- Nb4InB2As (P-6m2): r2SCAN ε2 at 0.5 eV excluding the intraband (Drude) term 58, ε2 at 0.75 eV excluding the intraband (Drude) term 41, ε2 at 1 eV excluding the intraband (Drude) term 32, ε2 at 1.25 eV excluding the intraband (Drude) term 29, ε2 at 1.5 eV excluding the intraband (Drude) term 25, ε2 at 2 eV excluding the intraband (Drude) term 18
- PtIrMgSc (P4mm): r2SCAN ε2 at 0.5 eV excluding the intraband (Drude) term 50, ε2 at 0.75 eV excluding the intraband (Drude) term 105, ε2 at 1 eV excluding the intraband (Drude) term 86, ε2 at 1.25 eV excluding the intraband (Drude) term 51, ε2 at 1.5 eV excluding the intraband (Drude) term 31, ε2 at 2 eV excluding the intraband (Drude) term 16